First-principles data

Task: estimate the HSE06 on r2SCAN geometries result for an O atom (bonded to 2 In and 2 Ga at 1.92 to 2.28 Å) in amorphous In-Ga-Zn oxide (In:Ga:Zn = 1:4:1) (defect-free, quenched sample 8) (remark: such values missed their lab check; a learned potential made the glass).
Answer: ¹⁷O NMR quadrupolar coupling parameter C_Q -1.64 MHz